crystal; space group; system; method; DOS near E_F (about ±0.2 eV) [states/eV per atom]
orthorhombic Ti2PtAl5; No. 65; -; DFT (r2SCAN); 0.363
cubic W3Ir; No. 223; same cell size and shape as Cr3Ir; DFT (PBEsol); 0.695